Calculated properties

α-cristobalite SiO2(101) with 4.9 single silanols per nm², band of the rock of CH2 bonded to C and O (mixed with the bend of OH bonded to C and Hf; skeletal bend at OH bonded to C and Hf; the 3rd highest in wavenumber of 3 such; one mode per cell) at the reacting site after the step O-HfCl3* + glycol → O-HfCl2(OCH2CH2OH)* + HCl (earlier: HfCl4 binds at O-H and loses Cl as HCl), 1.6 nm² cell / rev-vdW-DF2 (remark: not checked against measurements; the product may have lower forms) / surface-normal component of the infrared intensity per cell: 1.0 km/mol